{"formula": "LiCuAl10O16", "sg": "P2/m", "xc": "mBJ", "computed bandgap energy [eV]": 1.15}
{"formula": "wurtzite GaSb", "sg": "P63mc", "case": "(10-10) surface, 11.4 Å film", "xc": "DFT-r2SCAN", "electron affinity χ [eV]": 4.02, "experiment": "GaSb (F-43m): electron affinity 4.06 eV (approximate value)"}
{"formula": "SrLaGe4", "sg": "P6/mmm", "case": "(11-20)-oriented surface, 4.4 Å thick film", "xc": "revPBE", "D(E) averaged from about 0.2 eV below to about 0.2 eV above E_F [states/eV per atom]": 0.385}
{"formula": "SrMgHf2O6", "sg": "I-42m", "xc": "SevenNet-0 (machine-learned potential)", "formation energy [eV atom⁻¹]": -3.19}
{"formula": "Ga5P3As2", "sg": "R3m", "case": "(11-20) surface, 5.9 Å film", "xc": "r2SCAN+D4", "remark": "doubtful: it includes the strain energy of another functional's geometry", "surface energy per unit area [J/m^2]": 0.99}
{"formula": "MnFe5", "sg": "C2/m", "case": "(100)-oriented surface, 10.2 Å thick film", "xc": "DFT-PBEsol", "workfunction [eV]": 4.37}
{"formula": "LaTaO4", "sg": "C2/c", "case": "neutral O monovacancy (4-fold site), supercell of 24 atoms", "xc": "DFT-PBEsol", "computed max. energy gap near E_F [eV]": 2.516, "computed ε(lowest unoccupied) − ε(highest occupied) [eV]": 1.145}
{"formula": "ordered ZnS0.5Se0.5", "sg": "R3m", "case": "(11-20)-oriented surface, 5.8 Å thick film", "xc": "DFT (LDA)", "remark": "doubtful: it includes the strain energy of another functional's geometry", "surface energy per unit area [J/m^2]": 0.60}